First-principles data

We ran r2SCAN meta-GGA on a Zn atom (bonded to 4 O; 3.92 Å from the defect) at an O vacancy holding one H (charge +1; as H on metal; the missing O was bonded to 1 Ga and 3 Zn; nearest metals Zn at 1.9 Å, Ga at 2.0 Å, Zn at 2.0 Å, Zn at 2.4 Å and Zn at 3.1 Å) in amorphous GaZnO_x (Ga/Zn = 1/5) (remark: not checked against measurements; a learned potential made the glass; without the cell's charged background, about 0.2 eV higher per unit of positive charge; with the core hole its sign may differ) and found that its initial-state Zn 1s binding-energy shift (relative to its element's mean in the defect-free film) is -0.69 eV and its initial-state Zn 1s binding-energy shift (relative to the same atom without the defect) is -0.45 eV.
When a Zn atom (neighbours O at 1.90, 1.91 and 1.94 Å; nearest metal Zn at 2.83 Å) in amorphous GaZnO_x (Ga/Zn = 1/1) (melt-quench model no. 5, without defects) is calculated with r2SCAN meta-GGA (remark: not checked against measurements; a learned potential made the glass), the initial-state Zn 1s binding-energy shift (relative to its element's mean in the defect-free film) is 0.76 eV.
When a Zn atom (bonded to 4 O; 3.53 Å from the defect) at an O vacancy holding one H (charge +1; as H on metal; the missing O was bonded to 3 In; nearest metals In at 1.7 Å, In at 2.0 Å, In at 3.3 Å, Zn at 3.5 Å and In at 3.6 Å) in amorphous InZnO_x (In/Zn = 2/1) is calculated with r2SCAN meta-GGA (remark: not checked against measurements; a learned potential made the glass; includes a lasting rearrangement of the glass; without the cell's charged background, about 0.2 eV higher per unit of positive charge; with the core hole its sign may differ), the initial-state Zn 1s binding-energy shift (relative to its element's mean in the defect-free film) is 0.10 eV and the initial-state Zn 1s binding-energy shift (relative to the same atom without the defect) is -0.21 eV.
We ran r2SCAN meta-GGA on a Zn atom (bonded to 5 O; to 4 O without the defect; 2.51 Å from the defect) at interstitial H (charge -1; as a hydroxyl; nearest metals Ga at 2.4 Å, Zn at 2.5 Å, Zn at 2.5 Å, Ga at 2.6 Å and Ga at 2.7 Å) in amorphous GaZnO_x (Ga/Zn = 5/1) (remark: not checked against measurements; a learned potential made the glass; metals trap two of the electrons; includes a lasting rearrangement of the glass; without the cell's charged background, about 0.2 eV higher per unit of positive charge; with the core hole its sign may differ) and found that its initial-state Zn 1s binding-energy shift (relative to its element's mean in the defect-free film) is 0.40 eV and its initial-state Zn 1s binding-energy shift (relative to the same atom without the defect) is 0.33 eV.
When a Zn atom (bonded to 5 O; to 4 O without the defect; 2.70 Å from the defect) at interstitial H (charge -1; as a hydroxyl; nearest metals Zn at 2.4 Å, Zn at 2.4 Å, Zn at 2.7 Å, Zn at 2.7 Å and Zn at 3.0 Å) in amorphous InZnO_x (In/Zn = 1/5) is calculated with r2SCAN meta-GGA (remark: not checked against measurements; a learned potential made the glass; it may ionize in a larger cell; metals trap two of the electrons, and in HSE06 such forms are almost never as stable as charge +1; includes a lasting rearrangement of the glass; without the cell's charged background, about 0.2 eV higher per unit of positive charge; with the core hole its sign may differ), the initial-state Zn 1s binding-energy shift (relative to its element's mean in the defect-free film) is 0.05 eV and the initial-state Zn 1s binding-energy shift (relative to the same atom without the defect) is 0.00 eV.
We ran r2SCAN meta-GGA on a Zn atom (bonded to 5 O; 3.77 Å from the defect) at an O vacancy with one H 3.4 Å away (charge -1; as H on metal; the missing O was bonded to 1 Ga and 2 Zn; the metals nearest to the vacant site are Zn at 1.6 Å, Zn at 1.7 Å, Zn at 2.1 Å, Zn at 2.2 Å and Zn at 3.3 Å) in amorphous indium gallium zinc oxide with an atomic ratio of In:Ga:Zn = 1:1:4 (remark: not checked against measurements; a learned potential made the glass; it may ionize in a larger cell; metals trap two of the electrons, and in HSE06 such forms are almost never as stable as charge +1; includes a lasting rearrangement of the glass; without the cell's charged background, about 0.2 eV higher per unit of positive charge; with the core hole its sign may differ) and found that its initial-state Zn 1s binding-energy shift (relative to its element's mean in the defect-free film) is -0.28 eV and its initial-state Zn 1s binding-energy shift (relative to the same atom without the defect) is 0.01 eV.
When a Zn atom (bonded to 4 O; 3.87 Å from the defect) at an O vacancy (charge +2; the missing O was bonded to 1 Ga and 3 Zn; nearest metals Zn at 2.1 Å, Zn at 2.3 Å, Zn at 2.5 Å, Ga at 3.1 Å and Zn at 3.3 Å) in amorphous GaZnO_x (Ga/Zn = 1/2) is calculated with r2SCAN meta-GGA (remark: not checked against measurements; a learned potential made the glass; includes a lasting rearrangement of the glass; without the cell's charged background, about 0.2 eV higher per unit of positive charge; with the core hole its sign may differ), the initial-state Zn 1s binding-energy shift (relative to its element's mean in the defect-free film) is -0.37 eV and the initial-state Zn 1s binding-energy shift (relative to the same atom without the defect) is 0.17 eV.
We ran r2SCAN meta-GGA on a Zn atom (bonded to 4 O; 3.62 Å from the defect) at an O vacancy with one H 2.2 Å away (charge -1; as H on metal; the missing O was bonded to 2 Ga and 1 Zn; the metals nearest to the vacant site are Ga at 1.6 Å, Ga at 1.6 Å, Zn at 2.1 Å, Ga at 3.2 Å and Zn at 3.4 Å) in amorphous InGaZnO4 (cooled at 3 K/ps) (remark: not checked against measurements; a learned potential made the glass; metals trap two of the electrons, and in HSE06 such forms are almost never as stable as charge +1; without the cell's charged background, about 0.2 eV higher per unit of positive charge; with the core hole its sign may differ) and found that its initial-state Zn 1s binding-energy shift (relative to its element's mean in the defect-free film) is -0.21 eV and its initial-state Zn 1s binding-energy shift (relative to the same atom without the defect) is -0.06 eV.
We ran r2SCAN meta-GGA on a Zn atom (neighbours O at 1.98, 1.99 and 2.08 Å; H at 1.58 Å; nearest metal Zn at 3.00 Å; 1.58 Å from the defect) at an O vacancy holding one H (charge -1; as H on metal; the missing O was bonded to 2 In and 2 Zn; nearest metals Zn at 2.1 Å, In at 2.2 Å, In at 2.3 Å, Zn at 2.8 Å and Zn at 3.0 Å) in amorphous InZnO_x (In/Zn = 1/3) (remark: not checked against measurements; a learned potential made the glass; it may ionize in a larger cell; metals trap two of the electrons, and in HSE06 such forms are almost never as stable as charge +1; without the cell's charged background, about 0.2 eV higher per unit of positive charge; with the core hole its sign may differ) and found that its initial-state Zn 1s binding-energy shift (relative to its element's mean in the defect-free film) is 0.40 eV and its initial-state Zn 1s binding-energy shift (relative to the same atom without the defect) is 0.14 eV.
We ran r2SCAN meta-GGA on a Zn atom (bonded to 4 O; 2.98 Å from the defect) (the higher in shift of 2 such) at interstitial H (charge -1; as H on metal; nearest metals In at 1.8 Å, Zn at 1.9 Å, Zn at 2.5 Å, Zn at 3.0 Å and Zn at 3.0 Å) in amorphous indium gallium zinc oxide with an atomic ratio of In:Ga:Zn = 1:3:6 (remark: not checked against measurements; a learned potential made the glass; usually not the lowest form at this charge; without the cell's charged background, about 0.2 eV higher per unit of positive charge; with the core hole its sign may differ) and found that its initial-state Zn 1s binding-energy shift (relative to its element's mean in the defect-free film) is -0.14 eV and its initial-state Zn 1s binding-energy shift (relative to the same atom without the defect) is -0.05 eV.
When a Zn atom (bonded to 5 O and 1 H; to 5 O without the defect; 2.13 Å from the defect) at interstitial H (charge -1; as H on metal; nearest metals Zn at 1.7 Å, Zn at 1.7 Å, Zn at 2.1 Å, In at 3.4 Å and Zn at 3.5 Å) in amorphous InZnO_x (In/Zn = 1/1) is calculated with r2SCAN meta-GGA (remark: not checked against measurements; a learned potential made the glass; usually not the lowest form at this charge; includes a lasting rearrangement of the glass; without the cell's charged background, about 0.2 eV higher per unit of positive charge; with the core hole its sign may differ), the initial-state Zn 1s binding-energy shift (relative to its element's mean in the defect-free film) is -0.10 eV and the initial-state Zn 1s binding-energy shift (relative to the same atom without the defect) is -0.02 eV.
When a Zn atom (bonded to 4 O; 2.37 Å from the defect) at interstitial H (charge -1; as a hydroxyl; nearest metals Zn at 2.4 Å, In at 2.6 Å, Ga at 2.6 Å, In at 2.7 Å and In at 2.9 Å) in amorphous indium gallium zinc oxide with an atomic ratio of In:Ga:Zn = 3:1:1 is calculated with r2SCAN meta-GGA (remark: not checked against measurements; a learned potential made the glass; metals trap two of the electrons, and in HSE06 such forms are almost never as stable as charge +1; includes a lasting rearrangement of the glass; without the cell's charged background, about 0.2 eV higher per unit of positive charge; with the core hole its sign may differ), the initial-state Zn 1s binding-energy shift (relative to its element's mean in the defect-free film) is -0.10 eV and the initial-state Zn 1s binding-energy shift (relative to the same atom without the defect) is 0.08 eV.